Computed values

Formula, Symmetry, Theory, Stiffness matrix element C44 [GPa], Stiffness matrix element C55 [GPa], Stiffness matrix element C66 [GPa], Stiffness matrix element C15 [GPa], Stiffness matrix element C25 [GPa], Stiffness matrix element C35 [GPa]
Cl6K3Ti, P2_1/c, r2SCAN+U+rVV10, 12.9, 10.4, 9.3, -0.9, -0.2, 0.3
SrYAuTe3, P21/m, r2SCAN+rVV10, 17.7, 14.5, 33.4, -5.2, -1.5, 3.7